First-principles data

Mg$_2$CaCl$_6$ (C2/m), nanosheet, 2-layer / r2SCAN+D3(BJ) / ionization energy 8.47 eV
Ta2O5 (Cmmm) / PBE (remark: doubtful: it includes the strain energy of another functional's geometry) / enthalpy of formation -2.80 eV/atom [experiment: Ta2O5 (β): formation enthalpy -489 kcal/mol (powder, 298.15 K, combustion bomb calorimetry)]
Ga2AlN3 (P3m1), neutral Al vacancy (site 2 of 2), 36-atom cell / PBE+D3 / net spin magnetisation per cell 3 μ_B / largest local magnetic moment (spin contribution) 0.601 μ_B
BaSrTi$_2$O$_6$ (Cm), neutral O interstitial, 30-site supercell / PBEsol / maximum host-atom displacement 0.938 angstrom